ordered Sc2Se0.5S2.5, free-standing 2D crystal
functional: r2SCAN+D3(BJ)-ATM
computed largest spacing between adjacent energy levels near the Fermi level: 1.595 eV
computed occupied-unoccupied gap: 1.595 eV

WMoN2 (P3m1), neutral N vacancy (site 4 of 4), 32-atom cell, from the pure elements
functional: PBE
E_form: 1.32 eV

Al2PAs (R3m), neutral Al vacancy (next to 1 As and 3 P), 28-atom cell
functional: TPSS
M_tot per cell: 2.93 μB
highest spin moment of any atom: 0.258 μB

Ge5Si3 (P3m1)
functional: mBJ
computed largest spacing between adjacent energy levels near the Fermi level: 0.862 eV
computed occupied-unoccupied gap: 0.862 eV

orthorhombic GaYSc2N4 (Pmmm, No. 47), neutral Sc vacancy defect, 32-atom simulation cell
functional: PBEsol
mean outward relaxation of the nearest neighbours around the defect: 0.143 Å
largest atomic shift in the host crystal: 0.181 Å

rhombohedral elemental antimony (R-3m, No. 166), neutral interstitial C, vs. pure elements, 32 atoms/cell
functional: PBEsol
E_form: 3.68 eV

tetragonal ordered Al0.5In0.5N (P-4m2, No. 115)
functional: PBEsol
bulk modulus: 166 GPa

(100) anatase-type zirconium(IV) oxide surface (I4_1/amd, No. 141), 10.1-Å-thick slab
functional: AM05
remark: doubtful: it includes the strain energy of another functional's geometry
surface energy: 0.99 J m⁻²
expt.: ZrO2 (monoclinic, P21/c): mean surface energy = 3.4 J/m² (surface enthalpy, anhydrous surface, averaged over facets, calorimetry on nanoparticles)

(0001) hexagonal Pb2Mo surface (P6_422, No. 181), 5.0-Å-thick slab
functional: revPBE
remark: doubtful: it includes the strain energy of another functional's geometry
surface energy: -0.09 J m⁻²

orthorhombic WTa (Cmmm, No. 65)
functional: PBE
N(E) within ~0.4 eV of EF: 0.704 states/eV per atom

hexagonal GaTi2As3 (P-6m2, No. 187)
functional: PBEsol
N(E) within ~0.4 eV of EF: 0.497 states/eV per atom

half-Heusler YNiBi (F-43m), (110) surface, 6.8 Å film
functional: HSE06
remark: doubtful: the step to a band edge, which was taken from another method's bands, may not hold here
computed bandgap energy: 0.00 eV

(10-10) hexagonal W2TaN3 surface (P-62c, No. 190), 4.3-Å-thick slab
functional: PBE
N(E) within ~0.2 eV of EF: 0.523 states/eV per atom

monoclinic Bi3SbSeTe5 (Pm, No. 6)
functional: PBE+D3(BJ)
lowest Γ-point phonon frequency excluding acoustic modes (imaginary reported as negative): 36.56 cm^-1

rhombohedral tantalum disulphide (R-3m, No. 166), free-standing 2D crystal, 1 ML
functional: r2SCAN+rVV10
formation energy per atom: -1.17 eV per atom

(001) C54 titanium digermanide surface, 6.6-Å-thick slab
functional: PBE
vacuum work function: 3.97 eV